## CaPb3I8, 2D sheet, ε_biax = +0.75% in plane
HSE06@PBE results
computed energy gap: 3.40 eV